Simulation summary

tetragonal rubidium aluminum fluoride (Rb3AlF6) in I4/m, tetragonal, neutral Rb vacancy defect (8-fold site), 30-atom host supercell
functional: PBEsol
net spin magnetization integrated over the cell: 1 Bohr magnetons
largest single-site spin moment (m_max): 0.092 Bohr magnetons

rutile GeO2 in P42/mnm, Li substituting for Ge, 1 in 8
functional: r²SCAN+rVV10
net spin magnetization integrated over the cell: 2.994 Bohr magnetons
largest single-site spin moment (m_max): 0.367 Bohr magnetons

Ruddlesden-Popper Ba2ZrO4 in I4/mmm, tetragonal, Rh-on-Zr substitution, on 1 of 5 sublattice sites
functional: BEEF-vdW
net spin magnetization integrated over the cell: 1 Bohr magnetons
largest single-site spin moment (m_max): 0.564 Bohr magnetons

monoclinic barium strontium calcium oxide (Ba2SrCaO4) in P2/m, monoclinic, neutral Ba vacancy defect (site 1 of 2), 32-atom host supercell
functional: r2SCAN
net spin magnetization integrated over the cell: 2 Bohr magnetons
largest single-site spin moment (m_max): 0.450 Bohr magnetons

orthorhombic tantalum molybdenum rhenium selenide (TaMo2ReSe8) in Pmm2, orthorhombic, neutral Mo vacancy defect (site 1 of 2), 24-atom host supercell
functional: r²SCAN+rVV10
remark: doubtful
net spin magnetization integrated over the cell: 0.300 Bohr magnetons

rhombohedral Cd2 S5 Se2 Zn5 in R3m, rhombohedral, Sb-on-Se substitution (next to 1 Cd and 3 Zn), 12.5% Sb doping
functional: vdW-DF-C09
remark: doubtful: the moment doesn't fit the electron count, so bands are partly filled on this k-mesh
net spin magnetization integrated over the cell: 0.555 Bohr magnetons
largest single-site spin moment (m_max): 0.256 Bohr magnetons

thortveitite-type indium germanate, Cd-on-Ge substitution, on 1 of 6 sublattice sites
functional: r²SCAN+rVV10
net spin magnetization integrated over the cell: 2 Bohr magnetons
largest single-site spin moment (m_max): 0.612 Bohr magnetons

trigonal Cs1 H1 Na1 P1 in P3m1, trigonal, Ge-on-P substitution, 16.7% Ge doping
functional: AM05
net spin magnetization integrated over the cell: 1 Bohr magnetons
largest single-site spin moment (m_max): 0.563 Bohr magnetons

rhombohedral C2 K2 Mg1 O6 in R-3m, rhombohedral, neutral H at an interstitial site, 33-atom host supercell
functional: GAM
net spin magnetization integrated over the cell: 1 Bohr magnetons
largest single-site spin moment (m_max): 0.339 Bohr magnetons

tetragonal rubidium sodium manganese fluoride (Rb2NaMnF6) in I4/mmm, tetragonal, Zn-on-Mn substitution, on 1 of 4 sublattice sites
functional: DD-RSH-CAM
net spin magnetization integrated over the cell: 11 Bohr magnetons
largest single-site spin moment (m_max): 3.565 Bohr magnetons

cubic TaCo2 intermetallic in Fd-3m, cubic
functional: MGGAC
remark: doubtful
net spin magnetization integrated over the cell: 24.61 Bohr magnetons

monoclinic C6NH6Br3 in P2_1/m, monoclinic, S-on-Br substitution (site 1 of 3), on 1 of 6 sublattice sites
functional: rev-vdW-DF2
net spin magnetization integrated over the cell: 1 Bohr magnetons
largest single-site spin moment (m_max): 0.333 Bohr magnetons